{"formula": "In3Ga2N2As3", "sg": "Cm", "xc": "LDA", "V/N [Å³ per atom]": 19.7}
{"formula": "MgZnO2", "sg": "P4/mmm", "case": "(110) surface, 8.5 Å film", "xc": "r²SCAN", "EA [eV]": 2.75}
{"formula": "CsCl-type CoSi", "case": "(1 1 0) facet, 9.7-Å-thick slab", "xc": "MACE-MPA-0 (machine-learned potential)", "E_surf [J m⁻²]": 1.13}
{"formula": "Co2NiCu", "sg": "I4/mmm", "case": "(1 0 0) facet, 3.4-Å-thick slab", "xc": "PBEsol", "density of electronic states g(E) within roughly 0.2 eV on either side of the Fermi level [states/eV per atom]": 1.154, "DOS spin polarization near E_F [%]": -72.37, "maximum site-projected spin moment [Bohr magnetons]": 1.815}
{"formula": "Ga2AlAs3", "sg": "P3m1", "case": "(11-20) facet, 4.1-Å-thick slab", "xc": "SCAN", "remark": "doubtful: it includes the strain energy of another functional's geometry", "E_surf [J m⁻²]": 0.61}
{"formula": "LuNi2B2C", "sg": "I4/mmm", "case": "(1 0 0) facet, 5.1-Å-thick slab", "xc": "r²SCAN", "remark": "doubtful: it includes the strain energy of another functional's geometry", "E_surf [J m⁻²]": 2.54}
{"formula": "L12 Ni3Fe", "case": "(1 1 1) facet, 8.2-Å-thick slab", "xc": "PET-OMat-S (machine-learned potential)", "E_surf [J m⁻²]": 2.09}
{"formula": "ordered Zr0.5Ti0.5Si2", "sg": "Amm2", "case": "(0 1 0) facet, 5.4-Å-thick slab", "xc": "PET-OMAD-S (machine-learned potential)", "E_surf [J m⁻²]": 2.08}